Within LAK on r2SCAN geometries, an O atom (neighbours Ga at 1.83 Å (which has 4 O), Zn at 2.07 Å (4 O), Zn at 2.07 Å (3 O), In at 2.14 Å (6 O); 3.06 Å from the defect) at an O vacancy (charge +2; the missing O was bonded to 1 In, 1 Ga and 1 Zn; nearest metals Zn at 2.1 Å, In at 2.5 Å, Ga at 3.0 Å, Ga at 3.1 Å and Ga at 3.5 Å) in melt-quenched amorphous InGaZnO4 (quench rate 270 K/ps) (remark: such values missed their lab check; a learned potential made the glass; the sign means little, as η is near 1) is found to have a quadrupole coupling C_Q of ¹⁷O of 2.40 MHz and a field-gradient asymmetry η of 0.89.